First-principles data

| crystal | space group | case | theory | remark | result | experimental value |
|---|---|---|---|---|---|---|
| NaCl-type lithium bromide | - | pressure: 3 GPa | r2SCAN | - | melting point 1259 K | LiBr (Fm-3m) at ambient pressure: melting point 823 K |
| trigonal Ge₅Si₇ | P3m1 | - | PBE | - | calculated smallest direct gap 0.345 eV | - |
| rhombohedral lithium scandium tetrafluoride | R3̄m | pressure: 2.5 GPa | PBE | - | lattice constant a 3.690 Å; lattice constant c 16.86 Å; density 3.204 g/cm³; mean distance to the nearest neighbour 2.104 Å | - |
| AuAsTe2 | P3m1 | - | PBE | - | volume 33 Å³/atom | - |
| tetragonal AgAl₃ intermetallic | P4/mmm | (001) in-plane biaxial strain of -2% | PBEsol | - | mean in-plane stress, positive in tension -4.171 GPa | - |
| cubic potassium lanthanum iodide (K₃LaI₆) | Fm3̄m | at the lattice parameters of K₃LaBr₆ | vdW-DF-cx | - | mean electron effective mass 0.64 m_e | - |
| LiAgCl2 | R-3m | +0.8% uniaxial strain along [1-100] | SevenNet-l3i5 (machine-learned potential) | without LO-TO splitting | highest zone-center phonon frequency 251 cm-1 | - |
| Pd8Ge3Si | P-6m2 | - | WC | - | density of states within about 0.4 eV of the Fermi level 0.463 states/eV per atom | - |
| rhombohedral PbSc₂B₂S₇ | R32 | - | mBJ | - | hole mass (harmonic mean over directions) 1.859 m_e | - |
| tetragonal calcium scandium silicide (CaSc₂Si₂) | P4mm | - | PET-OMAD-S (machine-learned potential) | - | formation energy -0.3 eV/atom | - |
| NaCl-type terbium nitride | - | - | PET-OMat-S (machine-learned potential) | - | shear modulus (Hill average) 120.4 GPa; Young's modulus (Hill average) 288.4 GPa; elastic constant C11 324.5 GPa; elastic constant C12 76.45 GPa; elastic constant C44 118.0 GPa; Poisson's ratio (Hill average) 0.198 | - |
| orthorhombic Fe₃CoPd₃Ni₅ intermetallic | Pmm2 | - | EAM (force field) | without LO-TO splitting | highest zone-center phonon frequency 276 cm-1 | - |
| hexagonal scandium cadmium germanide (ScCdGe) | P6₃mc | - | rSCAN | - | calculated band gap 0.0 eV | - |
| trigonal HgZnSTe | P3m1 | pressure: 3 GPa | PBEsol | - | volume 25 Å³/atom | - |
| monoclinic indium copper oxide (In₃Cu₅O₄) | C2 | - | r2SCAN | - | volume 17 Å³/atom | - |
| trigonal cadmium mercury selenide (CdHgSe₂) | P3m1 | (112̄0) in-plane biaxial strain of -3% | PBEsol | without LO-TO splitting | highest zone-center phonon frequency 190 cm-1 | - |
| SrFeNSe2 | P4/mmm | - | PBEsol | doubtful: it includes the strain energy of another functional's geometry | formation energy -0.5 eV/atom | - |
| monoclinic GeSiO₄ | C2/m | - | HSE06@PBE | - | calculated band gap 5.7 eV | - |
| InGa5Al2P8 | Cm | - | PBE | - | volume 22 Å³/atom | - |
| cubic Li₂InPb intermetallic | Fm3̄m | (001) in-plane biaxial strain of +2% | r2SCAN | doubtful: the k-mesh, or the interpolation on it, may be too coarse | density of states within about 0.2 eV of the Fermi level 0.315 states/eV per atom; mean Fermi velocity 11.62 10⁵ m/s | - |
| RhIrAl2 | P4/mmm | - | MACE-MPA-0 (machine-learned potential) | - | formation energy -1.0 eV/atom | - |
| rhombohedral calcium yttrium chromium oxide (CaY₂CrO₆) | R3̄ | (0001) in-plane biaxial strain of -2% | AM05 | - | calculated band gap 0.0 eV | - |
| LiAgIn2Se4 | I-4 | - | HSE06@PBE | - | calculated band gap 1.7 eV | - |
| monoclinic TiIr₃Si₃Ge | Pm | - | vdW-DF-cx | - | formation energy -0.6 eV/atom | - |